Computed values

## rhombohedral Mg$_2$TiGeO$_6$ (space group R3)
MS2 results
remark: doubtful: it includes the strain energy of another functional's geometry
E$_{mix}$ (ref. MgTiO$_3$ and MgGeO$_3$, both R$\bar{3}$): 24.97 meV/atom